splitting of the Si–O linkage of Si(NHSiH₃)(OSiH₃)(OH)-OSiH₃ (a molecular model of silicon oxynitride) by a molecule of H₃PO₄ in aqueous media, 3 extra explicit H2O, [etchant] = 1 M, associative pathway / LC-ωPBE-D3(BJ)/SMD//B3LYP-D4 (remark: this method missed its lab check) / Gibbs energy of the reactant complex relative to the separated reactants (25 °C) 29.5 kJ/mol / Gibbs energy of the first intermediate relative to the separated reactants (adduct, 25 °C) -4.5 kJ/mol / Gibbs energy of the second intermediate relative to the separated reactants (adduct, 25 °C) 54.5 kJ/mol / Gibbs energy of the third transition state relative to the separated reactants (Si-O breaks, 25 °C) 65.2 kJ/mol / Gibbs energy of the product complex relative to the separated reactants (25 °C) 25.2 kJ/mol
Si–Si bond cleavage in the silicon cluster model SiH(SiH₃)₂-SiH₃ by aqueous HO₂⁻ with the O–O bond left intact, 3 extra explicit H2O, [etchant] = 1 M, associative pathway / r2SCAN-D4/SMD//B3LYP-D4 (remark: this method missed its lab check) / Gibbs energy of the reactant complex relative to the separated reactants (25 °C) 24.8 kJ/mol / Gibbs energy of the first transition state relative to the separated reactants (Si-O forms, 25 °C) 35.3 kJ/mol / Gibbs energy of the intermediate relative to the separated reactants (adduct, 25 °C) 26.3 kJ/mol / Gibbs energy of the second transition state relative to the separated reactants (Si-Si breaks and H transfer, 25 °C) 76.2 kJ/mol / Gibbs energy of the product complex relative to the separated reactants (25 °C) -33.0 kJ/mol
aqueous Si-O scission with HF₂⁻ as the etching species (Si(OSiH₃)₃-OSiH₃ cluster for SiO₂), 3 extra explicit H2O, [etchant] = 1 M, associative pathway / PBE0-D3(BJ)/SMD//B3LYP-D4 (remark: this method missed its lab check) / Gibbs energy of the reactant complex relative to the separated reactants (25 °C) 38.8 kJ/mol / Gibbs energy of the first transition state relative to the separated reactants (Si-F forms, 25 °C) 64.0 kJ/mol / Gibbs energy of the first intermediate relative to the separated reactants (adduct, 25 °C) 45.4 kJ/mol / Gibbs energy of the second intermediate relative to the separated reactants (adduct, 25 °C) 48.8 kJ/mol / Gibbs energy of the third transition state relative to the separated reactants (Si-O breaks, 25 °C) 64.8 kJ/mol / Gibbs energy of the product complex relative to the separated reactants (25 °C) 27.0 kJ/mol
aqueous Hf-O scission with OH⁻ as the etching species (Hf(OH)₃-OHf(OH)₃ cluster for HfO₂), 2 additional explicit water molecules, 1 M etchant, hydrolysis / r2SCAN-D4/SMD//B3LYP-D4 (remark: this method missed its lab check; includes the metal's uptake of water; the metal may hold too few waters; forms with a further bridge, which can be much lower, were left out) / Gibbs energy of the reactant complex relative to the separated reactants (25 °C) -112.6 kJ/mol / Gibbs energy of the transition state relative to the separated reactants (Hf-O breaks, 25 °C) -62.1 kJ/mol / Gibbs energy of the product complex relative to the separated reactants (25 °C) -72.1 kJ/mol
water-induced Si–F bond scission in the Si(SiH₃)₃–F cluster model of post-halogen-etch Si in aqueous media, model with 3 extra explicit waters, reacting associatively in pure water / LC-ωPBE-D3(BJ)/SMD//B3LYP-D4 (remark: this method missed its lab check) / Gibbs energy of the reactant complex relative to the separated reactants (25 °C) 16.4 kJ/mol / Gibbs energy of the intermediate relative to the separated reactants (adduct, 25 °C) 70.5 kJ/mol / Gibbs energy of the second transition state relative to the separated reactants (Si-F breaks and 2 H transfers, 25 °C) 75.4 kJ/mol / Gibbs energy of the product complex relative to the separated reactants (25 °C) 22.7 kJ/mol
aqueous Si-Si cleavage reaction between HF and the SiH₂(SiH₃)-SiH₃ cluster model of silicon, with 3 extra water molecules treated explicitly, 1 mol L⁻¹ etchant, direct pathway involving no adduct / ωB97M-V/SMD//B3LYP-D4 (remark: this method missed its lab check) / Gibbs energy of the reactant complex relative to the separated reactants (25 °C) 28.6 kJ/mol / Gibbs energy of the transition state relative to the separated reactants (Si-F forms, Si-Si breaks and 3 H transfers, 25 °C) 103.8 kJ/mol / Gibbs energy of the product complex relative to the separated reactants (25 °C) -52.4 kJ/mol
splitting of SiF₃–CH₃ (a cluster mimicking low-k organosilica) at the Si–C bond by OH⁻ under aqueous conditions, 3 extra explicit H2O, [etchant] = 1 M, associative pathway / LC-ωPBE-D3(BJ)/SMD//B3LYP-D4 (remark: this method missed its lab check) / Gibbs energy of the reactant complex relative to the separated reactants (25 °C) 34.1 kJ/mol / Gibbs energy of the first transition state relative to the separated reactants (Si-O forms and H transfer, 25 °C) 41.7 kJ/mol / Gibbs energy of the intermediate relative to the separated reactants (adduct, 25 °C) -41.0 kJ/mol / Gibbs energy of the second transition state relative to the separated reactants (Si-O forms, Si-C breaks and H transfer, 25 °C) 97.7 kJ/mol / Gibbs energy of the product complex relative to the separated reactants (25 °C) -142.3 kJ/mol
the aqueous cleavage of the Si-Si bond of SiF3-SiH3 (a cluster model of silicon) by F⁻, 3 further explicit waters, etchant at 1 mol/L, associative path / LC-ωPBE-D3(BJ)/SMD//B3LYP-D4 (remark: this method missed its lab check) / Gibbs energy of the reactant complex relative to the separated reactants (25 °C) 47.0 kJ/mol / Gibbs energy of the first intermediate relative to the separated reactants (adduct, 25 °C) -17.1 kJ/mol / Gibbs energy of the second transition state relative to the separated reactants (Si-O forms, 25 °C) 4.6 kJ/mol / Gibbs energy of the second intermediate relative to the separated reactants (adduct, 25 °C) -2.4 kJ/mol / Gibbs energy of the third transition state relative to the separated reactants (Si-Si breaks and 2 H transfers, 25 °C) 74.3 kJ/mol / Gibbs energy of the product complex relative to the separated reactants (25 °C) -123.6 kJ/mol
rupture of the Si–N linkage upon OH⁻ attack on Si(OH)₃–NHSiF₃ (a molecular model of silicon nitride) in aqueous media, 3 extra explicit H2O, [etchant] = 1 M, associative pathway / r2SCAN-D4/SMD//B3LYP-D4 (remark: this method missed its lab check) / Gibbs energy of the reactant complex relative to the separated reactants (25 °C) -28.7 kJ/mol / Gibbs energy of the first transition state relative to the separated reactants (Si-O forms and H transfer, 25 °C) 32.5 kJ/mol / Gibbs energy of the first intermediate relative to the separated reactants (adduct, 25 °C) 7.2 kJ/mol / Gibbs energy of the second transition state relative to the separated reactants (H transfer, 25 °C) 46.5 kJ/mol / Gibbs energy of the second intermediate relative to the separated reactants (adduct, 25 °C) 48.1 kJ/mol / Gibbs energy of the third transition state relative to the separated reactants (Si-N breaks, 25 °C) 52.8 kJ/mol
aqueous cleavage of the Hf-O bond of Hf(OH)3-OTi(OH)3 (a cluster model of doped or mixed HfO2) by acid hydrolysis with H3O⁺, 3 additional explicit water molecules, 1 M etchant, hydrolysis / ωB97M-V/C-PCM//B3LYP-D4 (remark: this method missed its lab check; includes the metal's uptake of water; the metal may hold too few waters; forms with a further bridge, which can be much lower, were left out) / Gibbs energy of the reactant complex relative to the separated reactants (25 °C) -98.9 kJ/mol / Gibbs energy of the transition state relative to the separated reactants (Hf-O breaks, 25 °C) 2.5 kJ/mol / Gibbs energy of the product complex relative to the separated reactants (25 °C) -71.5 kJ/mol
the aqueous oxidation of the Si-Si bond of Si(SiH3)2F-SiH3 (a cluster model of silicon) by HO2⁻, 3 further explicit waters, etchant at 1 mol/L, multistep oxidation / PBE0-D3(BJ)/SMD//B3LYP-D4 (remark: this method missed its lab check) / Gibbs energy of the reactant complex relative to the separated reactants (25 °C) 25.1 kJ/mol / Gibbs energy of the first intermediate relative to the separated reactants (adduct, 25 °C) 23.9 kJ/mol / Gibbs energy of the second transition state relative to the separated reactants (Si-O forms and Si-O breaks, 25 °C) 29.3 kJ/mol / Gibbs energy of the second intermediate relative to the separated reactants (with the bond whole, 25 °C) 16.4 kJ/mol / Gibbs energy of the third transition state relative to the separated reactants (Si-O forms and Si-O breaks, 25 °C) 24.4 kJ/mol / Gibbs energy of the third intermediate relative to the separated reactants (adduct, 25 °C) -19.6 kJ/mol
Si–N bond cleavage by F⁻ in the silicon nitride cluster model Si(NH₂)₂F-NH₂ in aqueous solution, 3 extra explicit H2O, [etchant] = 1 M, associative pathway / ωB97M-V/SMD//B3LYP-D4 (remark: this method missed its lab check) / Gibbs energy of the reactant complex relative to the separated reactants (25 °C) 37.0 kJ/mol / Gibbs energy of the first transition state relative to the separated reactants (Si-O forms, 25 °C) 67.5 kJ/mol / Gibbs energy of the first intermediate relative to the separated reactants (adduct, 25 °C) 54.8 kJ/mol / Gibbs energy of the second transition state relative to the separated reactants (2 H transfers, 25 °C) 74.7 kJ/mol / Gibbs energy of the second intermediate relative to the separated reactants (adduct, 25 °C) -8.1 kJ/mol / Gibbs energy of the third intermediate relative to the separated reactants (adduct, 25 °C) -3.5 kJ/mol
the aqueous cleavage of the Si-N bond of Si(NHSiH3)(NH2)2-NH2 (a cluster model of silicon nitride) by water, 3 further explicit waters, in pure water, associative path / ωB97M-V/C-PCM//B3LYP-D4 (remark: this method missed its lab check) / Gibbs energy of the reactant complex relative to the separated reactants (25 °C) 21.6 kJ/mol / Gibbs energy of the first transition state relative to the separated reactants (Si-O forms, 25 °C) 81.0 kJ/mol / Gibbs energy of the first intermediate relative to the separated reactants (adduct, 25 °C) 4.3 kJ/mol / Gibbs energy of the second transition state relative to the separated reactants (H transfer, 25 °C) 26.9 kJ/mol / Gibbs energy of the second intermediate relative to the separated reactants (adduct, 25 °C) 11.2 kJ/mol / Gibbs energy of the third intermediate relative to the separated reactants (adduct, 25 °C) -2.4 kJ/mol
the aqueous oxidation of the Si-Ge bond of SiH2(GeH3)-GeH3 (a cluster model of SiGe) by H2O2 with F⁻, 3 further explicit waters, etchant at 1 mol/L, its parts already together, multistep oxidation / ωB97M-V/SMD//B3LYP-D4 (remark: this method missed its lab check) / Gibbs energy of the reactant complex relative to the separated reactants (25 °C) 22.5 kJ/mol / Gibbs energy of the first transition state relative to the separated reactants (Si-O forms and H transfer, 25 °C) 72.0 kJ/mol / Gibbs energy of the intermediate relative to the separated reactants (adduct, 25 °C) 70.2 kJ/mol / Gibbs energy of the second transition state relative to the separated reactants (Ge-O forms, Si-Ge breaks, O-O breaks and H transfer, 25 °C) 107.4 kJ/mol / Gibbs energy of the product complex relative to the separated reactants (25 °C) -404.8 kJ/mol
aqueous Ta-O scission with OH⁻ as the etching species (TaO(OH)₂-OTaO(OH)₂ cluster for Ta₂O₅), 3 additional explicit water molecules, 1 M etchant, hydrolysis / PBE0-D3(BJ)/SMD//B3LYP-D4 (remark: this method missed its lab check; includes the metal's uptake of water; the metal may hold too few waters; forms with a further bridge, which can be much lower, were left out) / Gibbs energy of the reactant complex relative to the separated reactants (25 °C) -100.5 kJ/mol / Gibbs energy of the transition state relative to the separated reactants (Ta-O breaks, 25 °C) -37.0 kJ/mol / Gibbs energy of the product complex relative to the separated reactants (25 °C) -51.5 kJ/mol
the aqueous cleavage of the Si-O bond of SiH2(OH)-OSiH3 (a cluster model of hydrogen silsesquioxane) by HF with H3O⁺, 3 further explicit waters, etchant at 1 mol/L, its parts already together, associative path / LC-ωPBE-D3(BJ)/SMD//B3LYP-D4 (remark: this method missed its lab check) / Gibbs energy of the reactant complex relative to the separated reactants (25 °C) 32.2 kJ/mol / Gibbs energy of the first transition state relative to the separated reactants (Si-F forms and 3 H transfers, 25 °C) 60.7 kJ/mol / Gibbs energy of the first intermediate relative to the separated reactants (adduct, 25 °C) 22.7 kJ/mol / Gibbs energy of the second intermediate relative to the separated reactants (adduct, 25 °C) 49.2 kJ/mol / Gibbs energy of the third intermediate relative to the separated reactants (adduct, 25 °C) 29.1 kJ/mol / Gibbs energy of the product complex relative to the separated reactants (25 °C) 20.6 kJ/mol
neutral aqueous hydrolysis of Ga(OH)F(H₂O)–OGa(OH)₂(H₂O) (a cluster mimicking Ga₂O₃) at the Ga–O bond, hydrolysis in pure water, 3 additional explicit water molecules / LC-ωPBE-D3(BJ)/SMD//B3LYP-D4 (remark: this method missed its lab check; includes the metal's uptake of water; the metal may hold too few waters; forms with a further bridge, which can be much lower, were left out) / Gibbs energy of the reactant complex relative to the separated reactants (25 °C) -9.1 kJ/mol / Gibbs energy of the transition state relative to the separated reactants (Ga-O breaks, 25 °C) 21.4 kJ/mol / Gibbs energy of the product complex relative to the separated reactants (25 °C) 0.1 kJ/mol
aqueous Si-O scission with HF₂⁻ as the etching species (Si(OH)F₂-OSiH₃ cluster for SiO₂), 4 extra explicit H2O, [etchant] = 1 M, associative pathway / ωB97M-V/SMD//B3LYP-D4 (remark: this method missed its lab check) / Gibbs energy of the reactant complex relative to the separated reactants (25 °C) 23.4 kJ/mol / Gibbs energy of the first transition state relative to the separated reactants (Si-F forms and 2 H transfers, 25 °C) 25.4 kJ/mol / Gibbs energy of the first intermediate relative to the separated reactants (adduct, 25 °C) -6.3 kJ/mol / Gibbs energy of the second transition state relative to the separated reactants (Si-F forms and H transfer, 25 °C) 21.3 kJ/mol / Gibbs energy of the second intermediate relative to the separated reactants (adduct, 25 °C) 6.5 kJ/mol / Gibbs energy of the third intermediate relative to the separated reactants (adduct, 25 °C) -4.0 kJ/mol
HF-induced splitting of B(OH)₂-OB(OH)₂ (B₂O₃ model cluster) at its B–O bond with H₃O⁺ as co-reactant under aqueous conditions, with 3 extra water molecules treated explicitly, 1 mol L⁻¹ preassembled etchant, via an associative pathway / ωB97M-V/C-PCM//B3LYP-D4 (remark: this method missed its lab check) / Gibbs energy of the reactant complex relative to the separated reactants (25 °C) 40.5 kJ/mol / Gibbs energy of the first transition state relative to the separated reactants (B-F forms and 3 H transfers, 25 °C) 54.9 kJ/mol / Gibbs energy of the first intermediate relative to the separated reactants (adduct, 25 °C) 16.7 kJ/mol / Gibbs energy of the second intermediate relative to the separated reactants (adduct, 25 °C) 30.5 kJ/mol / Gibbs energy of the third transition state relative to the separated reactants (B-O breaks, 25 °C) 31.7 kJ/mol / Gibbs energy of the product complex relative to the separated reactants (25 °C) 9.7 kJ/mol
aqueous Si–N bond hydrolysis in the silicon nitride model cluster Si(NH₂)₃-NHSiH₃ with assistance from H₂PO₄⁻, 3 extra explicit H2O, [etchant] = 1 M, associative pathway / PBE0-D3(BJ)/SMD//B3LYP-D4 (remark: this method missed its lab check) / Gibbs energy of the reactant complex relative to the separated reactants (25 °C) 2.5 kJ/mol / Gibbs energy of the first transition state relative to the separated reactants (Si-O forms, 25 °C) 29.9 kJ/mol / Gibbs energy of the first intermediate relative to the separated reactants (adduct, 25 °C) 5.5 kJ/mol / Gibbs energy of the second transition state relative to the separated reactants (H transfer, 25 °C) 3.3 kJ/mol / Gibbs energy of the second intermediate relative to the separated reactants (adduct, 25 °C) -19.8 kJ/mol / Gibbs energy of the third transition state relative to the separated reactants (H transfer, 25 °C) -9.0 kJ/mol
Si–N bond cleavage in Si(NHSiH₃)(OSiH₃)(OH)-NHSiH₃ (silicon oxynitride cluster model) via acid hydrolysis with H₃O⁺ in water, 3 extra explicit H2O, [etchant] = 1 M, associative pathway / r2SCAN-D4/SMD//B3LYP-D4 (remark: this method missed its lab check) / Gibbs energy of the reactant complex relative to the separated reactants (25 °C) 24.7 kJ/mol / Gibbs energy of the first transition state relative to the separated reactants (Si-O forms, 25 °C) 50.6 kJ/mol / Gibbs energy of the first intermediate relative to the separated reactants (adduct, 25 °C) 32.0 kJ/mol / Gibbs energy of the second intermediate relative to the separated reactants (adduct, 25 °C) 42.4 kJ/mol / Gibbs energy of the third intermediate relative to the separated reactants (adduct, 25 °C) 0.8 kJ/mol / Gibbs energy of the fourth transition state relative to the separated reactants (Si-N breaks, 25 °C) 21.2 kJ/mol
aqueous Ge-Si scission with OH⁻ as the etching species (Ge(SiH₃)F₂-SiH₃ cluster for SiGe), 3 extra explicit H2O, [etchant] = 1 M, associative pathway / ωB97M-V/C-PCM//B3LYP-D4 (remark: this method missed its lab check) / Gibbs energy of the reactant complex relative to the separated reactants (25 °C) 12.6 kJ/mol / Gibbs energy of the intermediate relative to the separated reactants (adduct, 25 °C) -46.1 kJ/mol / Gibbs energy of the second transition state relative to the separated reactants (Ge-Si breaks and H transfer, 25 °C) 71.8 kJ/mol / Gibbs energy of the product complex relative to the separated reactants (25 °C) -84.2 kJ/mol
acid hydrolysis of the In–N bond in the InN cluster model In(OH)F(H₂O)-NHIn(OH)₂(H₂O) by aqueous H₃O⁺, 3 additional explicit water molecules, 1 M etchant, hydrolysis / ωB97M-V/C-PCM//B3LYP-D4 (remark: this method missed its lab check; includes the metal's uptake of water; the metal may hold too few waters; forms with a further bridge, which can be much lower, were left out) / Gibbs energy of the reactant complex relative to the separated reactants (25 °C) -85.0 kJ/mol / Gibbs energy of the transition state relative to the separated reactants (In-N breaks and 2 H transfers, 25 °C) -4.0 kJ/mol / Gibbs energy of the product complex relative to the separated reactants (25 °C) -60.7 kJ/mol
oxidation of the Si-Si bond in the silicon cluster model Si(OH)₃-SiH₃ by HOCl in aqueous solution, one-step oxidation, [etchant] = 1 M, 3 extra explicit H2O / ωB97M-V/C-PCM//B3LYP-D4 (remark: this method missed its lab check) / Gibbs energy of the reactant complex relative to the separated reactants (25 °C) 19.8 kJ/mol / Gibbs energy of the transition state relative to the separated reactants (2 Si-O bonds form, Si-Si breaks, O-Cl breaks and 3 H transfers, 25 °C) 78.6 kJ/mol / Gibbs energy of the product complex relative to the separated reactants (25 °C) -472.6 kJ/mol